Simulation summary

At the r2SCAN level, K₄TiSiF₁₂ (space group P3̄m1, trigonal) shows a density of 3.07 g/cm³, an energy above competing phases of 3 meV/atom and a cohesive energy of 4.77 eV/atom.

According to r2SCAN+U, BiFe₂SbO₈ (space group P2, monoclinic) has a density of 6.94 g/cm³.

According to r2SCAN, SrPtSe₂ (space group P2₁/c, monoclinic) has a density of 7.02 g/cm³, an energy above competing phases of 44 meV/atom and a cohesive energy of 4.47 eV/atom.

At the r2SCAN level, MnCr₅N₃ (space group Cm, monoclinic) shows a density of 6.29 g/cm³, an energy above competing phases of 136 meV/atom, a cohesive energy of 4.33 eV/atom and a states at Fermi level of 0.41 per eV per atom.